DFT results

compound, space group, system, functional, single-atom spring constant k_max along the stiffest direction with all other atoms clamped [eV/Å²], on-site force constant along the intermediate principal axis (all other atoms fixed) [eV/Å²], smallest eigenvalue of the on-site force-constant matrix with all other atoms held fixed [eV/Å²]
4H-SiC, P63mc, "Mg on Si's site next to a vacancy of C, 4H polytype, charge 0, Cs symmetry, atom: the defect's Mg, with 3 C as neighbours", r²SCAN, 14.2, 12.6, 6.31
α-Al2O3, R-3c, "C on Al's site next to Cl on O's site, charge 0, C1 symmetry, atom: the defect's C, with 2 O, 1 Cl and 1 Al as neighbours", r²SCAN, 36.9, 28.2, 16.2